First-principles data

Cmcm TiSi2(021) on F-43m ZnS(110) by r2SCAN+rVV10 => shortest film–substrate distance 2.17 angstrom, interfacial dipole energy 0.381 eV
YGe3(001)/CaMg2Sb2(0001) interface by r2SCAN+rVV10 => shortest film–substrate distance 2.59 angstrom, interfacial dipole energy 0.433 eV
Fm-3m TiN(100) on C2/c Lu2SiO5(20-1) by r2SCAN+rVV10 => shortest film–substrate distance 1.99 angstrom, interfacial dipole energy -0.0196 eV
Ir(111)/MgCl2(0001) interface by r2SCAN+rVV10 => shortest film–substrate distance 3.39 angstrom, interfacial dipole energy 0.686 eV
PtSn(10-10)/BaZrO3(100) interface by r2SCAN+rVV10 => shortest film–substrate distance 2.23 angstrom, interfacial dipole energy 1.35 eV
WC(11-20)/GdTaO4(001) interface by r2SCAN+rVV10 => shortest film–substrate distance 2.10 angstrom, interfacial dipole energy 0.819 eV
Pm-3m TmIn3(111) on P-3m1 SrZn2P2(0001) by r2SCAN+rVV10 => shortest film–substrate distance 2.78 angstrom, interfacial dipole energy -0.124 eV
P63/mmc Ti(0001) on R-3m Cs2O(0001), fit 2 by r2SCAN+rVV10 => shortest film–substrate distance 4.00 angstrom, interfacial dipole energy 2.85 eV
MnAs(10-10)/GaP(100) interface, coincidence cell 2 by r2SCAN+rVV10 => shortest film–substrate distance 2.30 angstrom
Ag(111)/SiO2(101) [I-42d] interface by r2SCAN+rVV10 => shortest film–substrate distance 2.27 angstrom
Cr(110)/cubic C(110) interface by r2SCAN+rVV10 => shortest film–substrate distance 2.06 angstrom
P63/mcm Ti5Si3(10-10) on Pca21 HfO2(110) by r2SCAN+rVV10 => shortest film–substrate distance 2.09 angstrom, interfacial dipole energy 1.75 eV
MgB2(10-11)/MgO(100) interface, coincidence cell 2 by r2SCAN+rVV10 => shortest film–substrate distance 1.67 angstrom, interfacial dipole energy 1.77 eV
SrTl(100)/CuInO2(01-12) interface by r2SCAN+rVV10 => shortest film–substrate distance 2.40 angstrom, interfacial dipole energy -1.24 eV
P63/mmc Tm(10-10) on Pm-3m ScF3(100) by r2SCAN+rVV10 => shortest film–substrate distance 2.26 angstrom, interfacial dipole energy -0.802 eV
Nb4AlC3(0001)/MgS(100) interface by r2SCAN+rVV10 => shortest film–substrate distance 2.70 angstrom, interfacial dipole energy 2.01 eV
IrO2(110)/TeO3(12-32) interface by r2SCAN+rVV10 => shortest film–substrate distance 1.94 angstrom, interfacial dipole energy -1.65 eV
VH2(111)/Li3As(10-10) interface by r2SCAN+rVV10 => shortest film–substrate distance 1.82 angstrom, interfacial dipole energy 2.12 eV
Fm-3m SrO(100) on Ia-3 In2O3(100) by r2SCAN+rVV10 => shortest film–substrate distance 2.03 angstrom
Ta2Te3(20-1)/NaErS2(0001) interface by r2SCAN+rVV10 => shortest film–substrate distance 3.12 angstrom, interfacial dipole energy 1.42 eV
Pt3Te4(0001)/AlN(10-10) interface by r2SCAN+rVV10 => shortest film–substrate distance 2.81 angstrom, interfacial dipole energy -0.0868 eV
Ho(10-10)/LiF(100) interface by r2SCAN+rVV10 => shortest film–substrate distance 2.33 angstrom, interfacial dipole energy 1.99 eV
FeCo(110)/CaH2(011) interface by r2SCAN+rVV10 => shortest film–substrate distance 1.72 angstrom, interfacial dipole energy 2.41 eV
CaSe(100)/ZnGa2O4(100) interface by r2SCAN+rVV10 => shortest film–substrate distance 2.17 angstrom